DFT results

We ran HSE06 on the HgAlSCl(11-20) surface (P3m1, #156) (film thickness 3.6 Å) and found that its specific surface energy is 0.12 J m-2.
When MnFeIr2Co2Ga2 (P-4m2, #115) is calculated with r²SCAN-L, the electronic density of states near the Fermi level (within about 0.4 eV) is 0.367 states/eV per atom, the degree of spin polarisation around EF is 50.69 % and the largest local magnetic moment (spin contribution) is 3.241 μ_B.
We ran AM05 on Na2Li4W3O12 (P-1) (remark: doubtful) and found that its electron effective mass m* is 7.92 m0.
We ran r²SCAN+rVV10 on Se substituting for As in In2GaP2As (P-3m1) (1 in 4) and found that its ΔE_sub is -1.20 eV.
When a neutral Pt vacancy in IrPtSi (F-43m) (48-atom cell, from the pure elements) is calculated with HSE06 (remark: doubtful: it includes the strain energy of another functional's geometry), the defect formation enthalpy ΔHf is 3.27 eV.
We ran HSEsol on the MgCdHgTe3(010) surface (Cm, #8) (film thickness 6.9 Å) and found that its conduction band minimum below the vacuum level is 3.59 eV.
We ran rVV10 on an ultrathin sheet of MgGa2Te4 (R-3m, #166) (number of layers: 2) (remark: doubtful) and found that its work function is 4.58 eV.
When the TiRuCoGe(110) surface (F-43m, #216) (film thickness 8.4 Å) is calculated with GGA-PBEsol, the net magnetization is 0.00 μB/atom.
When a neutral Bi-on-Sc antisite (site 2 of 3) in Sc5BiTe4 (Immm) (30-atom cell) is calculated with r²SCAN, the electronic density of states near the Fermi level (within about 0.4 eV) is 0.673 states/eV per atom.
We ran OFR2 on BaPdP (P63/mmc) and found that its calculated Eg is 0.00 eV.
We ran GGA-PBEsol on the (001) surface of ZrNiGe (P4/nmm) (12.8 Å film) and found that its work function is 3.09 eV.
When Mn5Al (Cmmm, #65) is calculated with PBEsol+DMFT, the largest paramagnetic-state d-shell local moment at long times is 2.649 μ_B and the largest instantaneous d-electron local moment is 3.041 μ_B.